Computed values

[PBE] dhcp Co (P63/mmc), (0001) surface, 14.1 Å film: mean nearest-neighbor separation = 2.452 angstrom, vertical distance between the film's topmost and bottommost nuclei = 12.06 angstrom, minimum atomic pair distance r_min = 2.431 angstrom